Calculated properties

When the etch step (*Si)2(*SiH)Si• + CH3Cl(g) → (*Si)2(*SiH)SiCl + CH3(g) (the dangling bond taking Cl from CH3Cl) on Si(100)-(2×1), with one H on each dimer atom (1.18 nm² cell) is calculated with transition-state theory on rev-vdW-DF2//r2SCAN+rVV10 (remark: r2SCAN+rVV10 missed its lab check on barriers; semilocal DFT tends to lower or remove radicals' barriers), the log10 of the reaction rate per free site in s⁻¹ from the gas phase at 1 Torr and 25 °C is 3.5, the log10 of the reaction rate per free site in s⁻¹ from the gas phase at 1 Torr and 250 °C is 3.6, the log10 of the reaction rate per free site in s⁻¹ from the gas phase at 1 Torr and 600 °C is 3.9, the decadic logarithm of the barrier-crossing rate constant in s⁻¹ from the adsorbed state at 25 °C is 9.1, the decadic logarithm of the barrier-crossing rate constant in s⁻¹ from the adsorbed state at 250 °C is 10.6 and the decadic logarithm of the barrier-crossing rate constant in s⁻¹ from the adsorbed state at 600 °C is 11.4.
We ran transition-state theory on RPBE//r2SCAN+rVV10 on the ligand transfer F* + WCl6 → Cl* + WFCl5, which hands Cl to a top Si atom (originally bonded to 3 O and 1 F) on α-cristobalite SiO2(101) with 4.9 F per nm² (1.63 nm² cell) (remark: r2SCAN+rVV10 missed its lab check on barriers) and found that its log10 of the reaction rate per free site (s⁻¹) from the gas at 1 Torr and 150 °C is -32.1, its log10 of the reaction rate per free site (s⁻¹) from the gas at 1 Torr and 250 °C is -26.0 and its log10 of the reaction rate per free site (s⁻¹) from the gas at 1 Torr and 350 °C is -21.8.